Crystal  Space group  Theory  Volume [Å³ per atom]
Mn$_{2}$Au$_{4}$Zn$_{3}$  C2/m, no. 12  DFT-r2SCAN  15.9
Tl$_{3}$Mn$_{3}$VS$_{8}$  R-3m, no. 166  DFT-r2SCAN  21.5
ZrInSn$_{2}$  P4/mmm, no. 123  DFT-r2SCAN  23.7
Y$_{2}$Pd$_{3}$PtSi$_{4}$  P-4m2, no. 115  DFT-r2SCAN  17.1